We ran PBEsol ΔSCF on r2SCAN+rVV10 geometries on a surface O atom (bonded to H and Hf, and to Cu of the adsorbate; 0.1 Å above the adsorbate-free surface's top heavy atom) beside the adsorbed product of the step O-H* + Cu(hfac)(vtms) → O-Cu(vtms)* + Hhfac (vtms = vinyltrimethylsilane) on monoclinic HfO2(-111) hydroxylated to 2.3 bridged and 2.3 terminal OH groups/nm² (adsorbate coverage of 0.76 per nm²) (remark: its lab check passed, but had no case like this; the product may have lower forms) and found that its O 1s binding energy (referenced to the vacuum level of the adsorbate-free surface, calibrated to one measured line) is 536.60 eV and its XPS chemical shift of O 1s from the substrate component is 1.25 eV. We ran PBEsol ΔSCF on r2SCAN+rVV10 geometries on a surface O atom (bonded to 2 Si, and to Al of the adsorbate; 0.6 Å below the adsorbate-free surface's top heavy atom) beside intact adsorbed AlCl3 on amorphous SiO2 surface at a coverage of 4.1 F atoms per nm² (adsorbate coverage of 0.69 per nm²) (remark: its lab check passed, but had no case like this; one small patch, and a learned potential made the glass; the surface is metastable, as it has a lower form) and found that its O 1s binding energy (referenced to the vacuum level of the adsorbate-free surface, calibrated to one measured line) is 539.86 eV and its XPS chemical shift of O 1s from the substrate component is 1.09 eV.